* SrNa4Te2F2 (P4/mmm): DFT (LDA) (remark: doubtful: it includes the strain energy of another functional's geometry) ΔE_f -1.64 eV per atom
* TiLa2N2S2 (I4/mmm): SCAN+rVV10 ΔE_f -2.24 eV per atom
* Pd2ZrMg (P6_3/mmc): vdW-DF-cx ΔE_f -0.63 eV per atom
* CaPb2Te3 (I4/mmm): DFT (LDA) ΔE_f -0.84 eV per atom
* Mn4N3 (I4/mmm): SevenNet-l3i5 (machine-learned potential) ΔE_f -0.31 eV per atom
* Al4SSe5 (C2/m): DFT-PBEsol ΔE_f -0.77 eV per atom
* PdCaPO6 (P312): hybrid DFT (HSE06) ΔE_f -1.54 eV per atom
* In3Sb2As (I4/mmm): DFT-PBEsol ΔE_f 0.00 eV per atom
* Ta3Nb2W3 (Immm): mBEEF (remark: doubtful: it includes the strain energy of another functional's geometry) ΔE_f -0.07 eV per atom
* PbSn2HgS4 (P2/m): SCAN+rVV10 (remark: doubtful: it includes the strain energy of another functional's geometry) ΔE_f -0.37 eV per atom
* GaCdNb4C2 (P-6m2): PET-MAD-S 1.6 (machine-learned potential) ΔE_f -0.52 eV per atom
* PtPd2V3 (P4/mmm): AM05 ΔE_f -0.34 eV per atom